Computed values

r²SCAN+D3(BJ) run on In₂GaAlP₃Sb (Cm, #8) (remark: doubtful: it includes the strain energy of another functional's geometry) finished: energy of mixing from In3AlP3Sb and Ga3AlP3Sb in the R3m structure = 12.94 meV/atom